Calculated properties

- H4NiO2I2 (Pmna), at 2.5 GPa: r2SCAN+rVV10 E_onset (α = 10 μm⁻¹) 2.227 eV, optical reflectivity at a wavelength of 589 nm 21.65 %, refractive index at a wavelength of 589 nm 2.724, optical extinction coefficient at a wavelength of 589 nm 0.195
- Na4Y2ScInS8 (C2/m): GGA-PBEsol E_onset (α = 10 μm⁻¹) 2.560 eV, optical reflectivity at a wavelength of 589 nm 24.33 %, refractive index at a wavelength of 589 nm 2.945, optical extinction coefficient at a wavelength of 589 nm 0.079, refractive index at a wavelength of 193 nm 2.008, optical extinction coefficient at a wavelength of 193 nm 1.834
- orthorhombic TiCdO₃ (Pnma): r²SCAN E_onset (α = 10 μm⁻¹) 3.018 eV, optical reflectivity at a wavelength of 589 nm 21.55 %, refractive index at a wavelength of 589 nm 2.733, optical extinction coefficient at a wavelength of 589 nm 0.000, refractive index at a wavelength of 193 nm 1.829
- tetragonal CuPN₂ (I4̄2d), uniaxial strain ∥ [001]: -2.4%, transverse dimensions constant: GGA-PBEsol E_onset (α = 10 μm⁻¹) 3.124 eV, optical reflectivity at a wavelength of 589 nm 22.92 %, refractive index at a wavelength of 589 nm 2.837, optical extinction coefficient at a wavelength of 589 nm 0.022, refractive index at a wavelength of 193 nm 2.207, optical extinction coefficient at a wavelength of 193 nm 0.978
- tetragonal CdAs₂ (I4₁22), +1% biaxial strain parallel to (110): r2SCAN+D3(BJ) E_onset (α = 10 μm⁻¹) 1.820 eV, optical reflectivity at a wavelength of 589 nm 43.29 %, refractive index at a wavelength of 589 nm 4.656, optical extinction coefficient at a wavelength of 589 nm 0.922, refractive index at a wavelength of 193 nm 1.243, optical extinction coefficient at a wavelength of 193 nm 2.234
- Y2ScAlN4 (I-4m2): HSE E_onset (α = 10 μm⁻¹) 2.324 eV, optical reflectivity at a wavelength of 589 nm 27.13 %, refractive index at a wavelength of 589 nm 3.160, optical extinction coefficient at a wavelength of 589 nm 0.203, refractive index at a wavelength of 193 nm 2.588, optical extinction coefficient at a wavelength of 193 nm 1.302
- orthorhombic PbCsBr₃, uniaxial strain ∥ [010]: -2.4%, transverse dimensions constant: r²SCAN E_onset (α = 10 μm⁻¹) 4.201 eV, optical reflectivity at a wavelength of 589 nm 12.74 %, refractive index at a wavelength of 589 nm 2.110, optical extinction coefficient at a wavelength of 589 nm 0.000, refractive index at a wavelength of 193 nm 1.311, optical extinction coefficient at a wavelength of 193 nm 1.502
- Fr2KScCl6 (Fm-3m), on the lattice of Fr2KAlCl6: r²SCAN E_onset (α = 10 μm⁻¹) 4.915 eV, optical reflectivity at a wavelength of 589 nm 8.096 %, refractive index at a wavelength of 589 nm 1.795, optical extinction coefficient at a wavelength of 589 nm 0.000, refractive index at a wavelength of 193 nm 2.250, optical extinction coefficient at a wavelength of 193 nm 0.213
- trigonal Al₆NP₄As (P3m1), 6 GPa: HSE E_onset (α = 10 μm⁻¹) 4.282 eV, optical reflectivity at a wavelength of 589 nm 22.47 %, refractive index at a wavelength of 589 nm 2.802, optical extinction coefficient at a wavelength of 589 nm 0.036, refractive index at a wavelength of 193 nm 2.574, optical extinction coefficient at a wavelength of 193 nm 3.156
- orthorhombic HgCd₃Se₂Te₂ (Amm2): mBJ E_onset (α = 10 μm⁻¹) 2.349 eV, optical reflectivity at a wavelength of 589 nm 23.52 %, refractive index at a wavelength of 589 nm 2.845, optical extinction coefficient at a wavelength of 589 nm 0.312, refractive index at a wavelength of 193 nm 1.943, optical extinction coefficient at a wavelength of 193 nm 1.638
- rhombohedral AgSr₂O₂I (R3̄m): SCAN E_onset (α = 10 μm⁻¹) 3.504 eV, optical reflectivity at a wavelength of 589 nm 13.11 %, refractive index at a wavelength of 589 nm 2.135, optical extinction coefficient at a wavelength of 589 nm 0.000, refractive index at a wavelength of 193 nm 2.320, optical extinction coefficient at a wavelength of 193 nm 0.929
- orthorhombic PbSrPI (Pmm2), in the SrPbPBr lattice: rVV10 E_onset (α = 10 μm⁻¹) 1.591 eV, optical reflectivity at a wavelength of 589 nm 30.93 %, refractive index at a wavelength of 589 nm 3.254, optical extinction coefficient at a wavelength of 589 nm 0.864, refractive index at a wavelength of 193 nm 1.150, optical extinction coefficient at a wavelength of 193 nm 1.436